compound  system  theory  remark  O 1s chemical shift in binding energy, referenced to the average of all O sites in the defect-free film [eV]
gallium zinc oxide (amorphous, 5 Ga per 1 Zn)  O atom (neighbours Ga at 1.78 Å (which has 4 O), Ga at 1.79 Å (5 O); 2.93 Å from the defect) at an O vacancy (charge 0; the missing O was bonded to 3 Ga; nearest metals Ga at 1.4 Å, Ga at 1.5 Å, Ga at 2.1 Å, Ga at 3.2 Å and Ga at 3.3 Å)  HSE06 ΔSCF on r2SCAN geometries  not checked against measurements; a learned potential made the glass  -1.37